DFT results

At the r2SCAN meta-GGA level, Rh4Ni5 [I4/mmm] shows a magnetic moment of 0.8 μB/atom.